r2SCAN+rVV10 run on IrLa2Cl (R-3m, rhombohedral) finished: ΔH_f = -1.5 eV per atom
DFT-r2SCAN run on Ca3SiH2 (Cmcm, orthorhombic) finished: volume per atom = 20 Å³ per atom
DFT-r2SCAN run on Al12Mg16Sb (Cm, monoclinic) finished: Al 3p projected DOS at the Fermi level (states/eV per Al atom) = 0.33, Sb 5s projected DOS at the Fermi level (states/eV per Sb atom) = 0.071, Sb 5p projected DOS at the Fermi level (states/eV per Sb atom) = 0.39
r2SCAN+rVV10 run on ZnSrSbBr (R-3m, rhombohedral), Mössbauer hyperfine parameters of 121Sb finished: isomeric shift of Sb referred to InSb = 1.40 mm/s, quadrupole coupling eQV_zz at the Sb site = 2.95 mm/s, principal component of the electric field gradient at the antimony site = -6.72 ×10²¹ V/m², antimony electric field gradient (EFG) asymmetry parameter = 0.00
DFT-r2SCAN run on MgY2 (P4/mmm, tetragonal) finished: theoretical energy gap = 0.0 eV
DFT-r2SCAN run on SrY2Zn6 (P6/mmm) finished: imaginary part of the dielectric constant due to interband transitions at 3 eV = 5.4, imaginary part of the dielectric constant due to interband transitions at 5 eV = 7.6
DFT-HSE06 run on Rb4Sr3UO8 (R-3m) finished: theoretical E_g (direct) = 2.71 eV, theoretical band gap with SOC = 2.56 eV, theoretical minimum vertical band gap in the presence of SOC = 2.61 eV
DFT-r2SCAN run on AuFe2La6 (Immm, orthorhombic) finished: ΔH_f = -0.1 eV per atom
DFT-r2SCAN run on L12 lanthanum tristannide finished: reflectance (λ = 450 nm) = 67 %, reflectance (λ = 550 nm) = 71 %, reflectance (λ = 633 nm) = 70 %, reflectance (λ = 650 nm) = 70 %
DFT-r2SCAN run on Y3AgSiS7 (P63) finished: r2SCAN E_g w/o SOC = 2.20 eV
DFT-r2SCAN run on Sn2MgCa (P4/mmm, tetragonal) finished: 11 component of the elastic stiffness tensor in Voigt notation = 68.0 GPa, 12 component of the elastic stiffness tensor in Voigt notation = 33.9 GPa, 13 component of the elastic stiffness tensor in Voigt notation = 31.3 GPa, 33 component of the elastic stiffness tensor in Voigt notation = 90.5 GPa, 44 component of the elastic stiffness tensor in Voigt notation = 20.0 GPa, 66 component of the elastic stiffness tensor in Voigt notation = 31.3 GPa
r2SCAN+rVV10 run on OsLi2KBr8 (P-1, triclinic) finished: ΔH_f = -1.0 eV per atom
DFT-r2SCAN run on Y2NiTe (Cmcm) finished: volume per atom = 25 Å³ per atom
r2SCAN shifted to the HSE06 gap + spin-orbit coupling run on HgPb4Br8 (C2/m, monoclinic) finished: theoretical optical absorption onset relative to E_g = 0.22 eV, direct absorption edge (α = 10 μm⁻¹) = 3.40 eV, optical absorption coefficient for vertical transitions at a wavelength of 589 nm = 0.47 per μm, ideal solar conversion efficiency of a 0.5 micron thick PV cell without phonon-assisted absorption = 17.0 %
DFT-r2SCAN run on InSrSi (C2/m, monoclinic) finished: ρλ along the worst axis = 36.7 ×10⁻¹⁶ Ω m²
DFT-r2SCAN run on Ti5Pd5Cu2 (C2/m) finished: volume per atom = 15 Å³ per atom